Y2C3N6 (C2/m), Sn substituting for Y, 1 in 6 by optPBE-vdW (remark: doubtful: it includes the strain energy of another functional's geometry) → energy of substitution 6.6 eV
monoclinic Sn3Ge4S3Se4 (Cm), Al(Ge) center (site 2 of 4), 1 in 12 by HSE06 (remark: doubtful: it includes the strain energy of another functional's geometry) → energy of substitution -0.6 eV
monoclinic MgZrAu6 (C2/m), Ta(Zr) center, 1 in 4 by PET-OMat-S (machine-learned potential) → energy of substitution 2.0 eV
rhombohedral Hf3Zr4N7 (R3), Cl(N) center (site 2 of 3), 1 in 14 by MACE-MPA-0 (machine-learned potential) → energy of substitution 4.1 eV
ilmenite-type calcium tin oxide, Ba(Ca) center, 1 in 6 by optB88-vdW (remark: doubtful: it includes the strain energy of another functional's geometry) → energy of substitution 0.8 eV
monoclinic AuCoS2 (P2/c), Pb(Au) center, 1 in 8 by WC (remark: doubtful: it includes the strain energy of another functional's geometry) → energy of substitution -0.3 eV
cubic HfSb (P2_13), Ti(Hf) center, 1 in 16 by PET-OMAD-S (machine-learned potential) → energy of substitution 0.2 eV
trigonal ordered Sr0.75Ca0.25Al2 (P3m1), La(Sr) center (next to 12 Al and 4 Sr), 1 in 9 by WC (remark: doubtful: it includes the strain energy of another functional's geometry) → energy of substitution -0.6 eV
hexagonal ScZrPd4Ga2 (P-6m2), Ag(Pd) center (next to 3 Ga, 4 Pd, 3 Sc and 1 Zr), 1 in 16 by mBEEF (remark: doubtful: it includes the strain energy of another functional's geometry) → energy of substitution 1.3 eV
Hf4S3Se4Te (P3m1), Lu substituting for Hf (site 2 of 4), 1 in 12 by r2SCAN+SOC (remark: doubtful: it includes the strain energy of another functional's geometry) → energy of substitution 0.0 eV
Ruddlesden-Popper Ba2ZrO4 (I4/mmm), Ga substituting for Zr, 1 in 5 by PET-OMat-S+D3(BJ) (machine-learned potential) → energy of substitution 6.1 eV
monoclinic V3Mo3B4 (C2), Cr(V) center (6-fold site), 1 in 9 by PBEsol → energy of substitution 0.9 eV